First-principles data

* magnesium scandium carbide (Mg₂Sc₆C) (Fm3̄m), N_C center, sublattice concentration 1/4: TM (remark: doubtful: it includes the strain energy of another functional's geometry) substitution energy -2.18 eV
* strontium cadmium oxide (Sr₂CdO₃) (Imm2), neutral Cdᵢ center, 30-atom supercell, referenced to the pure elements: GGA-PBEsol (remark: doubtful) defect formation energy 3.15 eV